Calculated properties

formula, space group, system, functional, density of states within about 0.4 eV of the Fermi level [states/eV per atom]
Ru4NiCu3Al8, Amm2, "(010) biaxial strain, ε = -0.5%", WC, 0.353
WNb10, C2/m, -, DFT (r2SCAN), 1.257